When intact adsorbed COS on Ir(111)-(2×2) with 0.25 ML of O in fcc sites (adsorbed at an areal density of 0.98/nm²) is calculated with r2SCAN on r2SCAN+rVV10 geometries (remark: at best metastable, as a reacted form is lower), the work function with the adsorbate present is 6.05 eV.
We ran rev-vdW-DF2//r2SCAN+rVV10 on the reaction N-H* + Hf(OiPr)4 → N-Hf(OiPr)3* + iPrOH (Hf(OiPr)4 = tetraisopropoxohafnium) at a full inhibitor layer of acetic acid (bound by AcOH + NH2* → C2H3O2* + NH3; 4.3 per nm²), less one molecule per cell, on a-Si3N4 surface bearing 4.3 NH2 groups and 4.3 NH groups per nm² (1.16 nm² supercell) (remark: not checked against measurements; crowded by its periodic images; its edge-sharing tetrahedra may be unusually reactive; one patch of a glass that a learned potential made; the slab has a lower form) and found that its activation energy from the adsorbed state is 1.18 eV.
We ran transition-state theory on r2SCAN+rVV10 on butanal adsorbed on TiN(111) surface with a full O monolayer at bulk-continuation N sites, one in three O present as O-H (0.93 nm² supercell) (remark: not checked against measurements) and found that its activation energy for molecular desorption from the Arrhenius equation at 250 °C is 0.68 eV, its base-10 logarithm of the Arrhenius A factor for non-dissociative desorption in s⁻¹ at 250 °C is 17.3, its decadic logarithm of the molecular desorption rate constant in s⁻¹ at 150 °C is 9.2, its decadic logarithm of the molecular desorption rate constant in s⁻¹ at 250 °C is 10.7, its decadic logarithm of the molecular desorption rate constant in s⁻¹ at 350 °C is 11.8 and its decadic logarithm of the molecular desorption rate constant in s⁻¹ at 450 °C is 12.5.
We ran RPBE//r2SCAN+rVV10 on the etch step (*Si)SiCl3 + Cl(g) → *Si• + SiCl4(g) (Cl• breaking the last Si-Si back bond; once the site has reacted with 2 Cl2) on Si(100)-(2×1):Cl with one Cl on each dimer atom (1.18 nm² surface cell) (remark: r2SCAN+rVV10 missed its lab check on barriers; includes the strain of a crowded layer; semilocal DFT tends to lower or remove radicals' barriers) and found that its activation barrier relative to the adsorbed state is 0.48 eV.
We ran r2SCAN on Ga-site Ta (Ta_Ga) in beta-gallium sesquioxide (+2 charge state, on the gallium site with 6 oxygen neighbors between 1.94 and 2.07 Å) and found that its ⟨q_Bader⟩ over 4 Ga atoms at 3.4 Å from the defect centre is 1.92 e.
When an added O atom (bonded to 1 Al at 1.83 Å and 4 Ti at 2.03 to 2.06 Å; 4.1 Å into the electrode from the electrode's outer plane) at interstitial O (4.1 Å into the electrode from the electrode's outer plane) in a stack of m-phase HfO2(001) contacted on both sides by Ti3AlC(001) is calculated with LAK ΔSCF on r2SCAN geometries (remark: atoms' shifts narrowly missed their lab check; one small model of the interface; the stack's own moments are left out), the O 1s binding energy relative to the Fermi level, calibrated to one measured line is 531.50 eV.
When Bi2Hf (No. 58) (after r2SCAN structural relaxation, unit cell with c < a < b) is calculated with r2SCAN+SOC (remark: without dispersion, so weakly bound layers or chains may lie too far apart), the G/A (ballistic) across (001) is 0.0936 ×10¹⁵ S/m², the G/A (ballistic) across (100) is 0.0602 ×10¹⁵ S/m², the G/A (ballistic) across (010) is 0.0969 ×10¹⁵ S/m², the G/A (ballistic) across (110) is 0.0707 ×10¹⁵ S/m², the G/A (ballistic) across (101) is 0.0913 ×10¹⁵ S/m² and the G/A (ballistic) across (011) is 0.0950 ×10¹⁵ S/m².
We ran rev-vdW-DF2 on TiF2 on the Si/Ti-terminated (0001) surface of Ti5Si3 (remark: the program warned about an electronic state) and found that its shortest bond between an Ti atom of the adsorbate and an Ti atom of the surface is 2.57 angstrom, its shortest Ti-Si distance (adsorbate Ti, surface Si) is 2.57 angstrom, its shortest F-Ti distance (adsorbate F, surface Ti) is 2.04 angstrom and its length of the Ti–F bond in the adsorbed state is 1.97 angstrom.
When the reaction HfCl4 → HfCl3* + Cl* at a full inhibitor layer of aniline (bound by aniline + OH* → C6H6N* + H2O; 4.3 per nm²) on non-crystalline InGaZnO4 with 6.9 surface OH groups per square nanometer (1.16 nm² supercell) is calculated with optB88-vdW//r2SCAN+rVV10 (remark: not checked against measurements; one patch of a glass that a learned potential made; the slab has a lower form), the reaction energy to the adsorbed products, relative to the separated reactants is 0.18 eV.
We ran r2SCAN on r2SCAN+rVV10 geometries on a C atom (in C5CrO5; bonded to O and Cr; one of 3 alike) of reacted Cr(CO)6 (split into C5CrO5 (on Ru) and CO (on Ru)) on Ru(0001), with a quarter layer of O in hcp hollows (2×2) (coverage 0.99 per nm²) (remark: other products may be lower) and found that its ground-state partial charge on C from Bader analysis is 0.96 e, its final-state partial charge on C from Bader analysis, including the charge of the core hole is 0.35 e, its Bader electrons gained by the adsorbate upon core-hole creation (overestimates the charge transfer) is 0.93 and its peak-to-peak variation of the initial-state carbon 1s shift among like atoms is 0.13 eV.
We ran scalar-relativistic MP2 on an isolated neutral C–Mg atom pair (lowest-energy state found, zero impact parameter, as a function of c.m. collision energy) (remark: not checked against measurements) and found that its classical turning point at 1 eV is 1.566 angstrom, its classical turning point at 3 eV is 1.458 angstrom, its classical turning point at 10 eV is 1.245 angstrom, its classical turning point at 30 eV is 0.934 angstrom, its classical turning point at 100 eV is 0.645 angstrom and its classical turning point at 300 eV is 0.4486 angstrom.
When an O atom (neighbours Ga at 1.82 Å (which has 5 O), Zn at 1.93 Å (4 O), In at 2.11 Å (5 O); 2.78 Å from the defect) at an O vacancy (charge +2; the missing O was bonded to 2 In and 1 Zn; nearest metals In at 2.6 Å, In at 2.6 Å, Zn at 2.9 Å, Ga at 3.1 Å and In at 3.5 Å) in amorphous phase of In-Ga-Zn-O with 3:1:1 cation stoichiometry (spectrum broadened by 1 eV, photon energies calibrated using the experimental ZnO peak) is calculated with r2SCAN with a full core hole (remark: such values missed their lab check; a learned potential made the glass; includes a lasting rearrangement of the glass), the O K-edge absorption threshold (taken at a cross-section of 0.25 Mb) is 531.47 eV, the O K-edge absorption centroid position in the 528–548 eV window is 538.86 eV, the photon energy of the 1st of 3 absorption maxima at the oxygen K edge is 534.2 eV, the hν at the 2nd of 3 O K-edge absorption maxima is 537.1 eV and the O K-edge absorption peak energy (3rd of 3 peaks) is 543.9 eV.
When the reaction O-H* + SiH3Me → O-SiH2Me* + H2 (SiH3Me = methylsilane) on non-crystalline SiO2 with 4.1 surface OH groups per square nanometer (in-plane cell area 1.45 nm², pressure of the gas 10 Pa) is calculated with transition-state theory on r2SCAN+rVV10 (remark: this method missed its lab check on sticking probabilities; one patch of a glass that a learned potential made; the slab has a lower form), the log10 of the site-normalised net rate (s⁻¹) at 150 °C, parallel reactions not considered is -11.0, the log10 of the site-normalised net rate (s⁻¹) at 250 °C, parallel reactions not considered is -8.9, the log10 of the site-normalised net rate (s⁻¹) at 350 °C, parallel reactions not considered is -7.4 and the log10 of the site-normalised net rate (s⁻¹) at 450 °C, parallel reactions not considered is -6.3.
When a free-standing Hf0.5Zr0.5O2 slab (parent phase: monoclinic P21/c, orientation: (111), cation layers: 5) (alternating Hf and Zr planes, 3 NH3 adsorbed per 49 Å² cell on each surface) is calculated with r2SCAN+rVV10 (remark: not checked against measurements; sensitive to the arrangement of H), the (d_1,2 − d_bulk)/d_bulk for cation planes numbered from the face with higher E_vac is 0.2 %, the (d_2,3 − d_bulk)/d_bulk for cation planes numbered from the face with higher E_vac is 0.2 %, the (d_3,4 − d_bulk)/d_bulk for cation planes numbered from the face with higher E_vac is 0.2 % and the (d_4,5 − d_bulk)/d_bulk for cation planes numbered from the face with higher E_vac is 0.0 %.
We ran harmonic transition-state theory on rev-vdW-DF2 on SiF2CH3(ads) → SiFCH3(ads) + F(ads) on hexagonal MoSi2(10-11) (Si termination) (remark: this method missed its lab check on barriers; no saddle was found on the path) and found that its 200 °C forward rate constant, log10(k/s⁻¹) is 13.0, its 300 °C forward rate constant, log10(k/s⁻¹) is 13.1, its 400 °C forward rate constant, log10(k/s⁻¹) is 13.1 and its log10 of the backward rate constant in site⁻¹ s⁻¹ at 300 °C and unit coverages is 11.4.
When an N atom (bonded to 3 Si, and to W of the surface) of intact adsorbed trisilylamine on adsorbate-free W (110) facet (adsorbed at an areal density of 0.88/nm²) is calculated with PBEsol ΔSCF on r2SCAN+rVV10 geometries (remark: not checked against measurements; partly dissociated, with a bond stretched by over 18%; at best metastable, as a reacted form is lower), the ΔEB(N 1s) relative to N bound to 3 Si in SiH3(NSi2H6)(g), with the adsorbate-free work function φ added to the Fermi-referenced EB is -1.49 eV.
When the gas-phase ion-pair formation e⁻ + Hacnac → CH3NHC(CH2)CHC(O)CH3⁺ (rearranged) + H⁻ + e⁻ (parent molecule: 4-methylamino-3-penten-2-one) is calculated with B2GP-PLYP-D3(BJ)//ωB97X-D3(BJ) (remark: not checked against measurements), the thermochemical threshold Eth(0 K) is 10.28 eV.
When an O₂Si≡Si• centre near the SiO2/Si(111) interface (1.4 Å into the amorphous SiO2 from interface 1, total charge 0, reaction: Si• + H2 → Si-H + H) is calculated with LC-ωPBE (remark: one path at one site in one model; the released atom ends up bonded, not free; an end point may not be fully relaxed; the same calculation in HSE06 missed its lab check), the formation energy of the initial state from the neutral dangling bond and gas-phase H2 is 0.14 eV and the reaction energy ΔEr with non-interacting reactants and non-interacting products is 0.61 eV.
When P substituting for Al at the Σ3 (112)[1-10] symmetric tilt grain boundary in CsCl-type NiAl (solute coverage 1.24 atoms/nm²) is calculated with RPBE (remark: not checked against measurements), the segregation energy from the same sort of site in bulk NiAl (negative if bound) at the most stable site is -0.38 eV.
When the gas-phase ligand exchange Mo(CH2CHCH2)Cp(CO)2 + Al(CH3)3 → Mo(CH2CHCH2)(CH3)(CO)2 + Al(CH3)2Cp is calculated with PW6B95-D3(BJ)//ωB97X-D3(BJ) (remark: not checked against measurements), the enthalpy of the singlet transition state for step 1 of 2 relative to the separated reactants at 298 K is 132.7 kJ/mol.
We ran r2SCAN on HSE06 geometries on the vacancy–Sn complex (V_O–Sn_Hf) in monoclinic hafnium(IV) oxide (charge -1, spin 1/2, on the O site with 3 Hf at a mean 2.08 Å, about C1 symmetry, nucleus: O with 3 Hf at 2.07 to 2.15 Å, 2.89 Å from the atom with the most spin) and found that its electric quadrupole interaction constant eQV_zz/h of O-17 is 0.73 MHz and its Voronoi spin population of the atom is 0.034 electrons.
We ran RPBE//rev-vdW-DF2 on Rh(CH2CHCH2)2(CH2CHCH) on MnP-type RhSi(011), Si-terminated, in the b < a < c axis setting (remark: the same calculation in rev-vdW-DF2 missed its lab check) and found that its formation energy relative to Rh(s), CH4(g) and H2(g) is 11.15 eV.
We ran ωB97M-V//ωB97X-D3(BJ) on gaseous AlBr2(NCMe) (name: (acetonitrile)dibromoaluminium) (remark: not checked against measurements) and found that its IP_ad is 5.53 eV.
We ran rev-vdW-DF2 on an ordered monolayer of the phosphonic acid C11H26NO3P (R-PO(OH)2 → RPO3H* + ½ H2, R = 11-aminoundecyl) on Cu(111) (clean surface) (1-molecule cell, 4.55 molecules/nm²) (remark: this kind of calculation missed its lab check) and found that its z_max(molecules) − z_max(uncoated surface), excluding H atoms is 14.8 angstrom.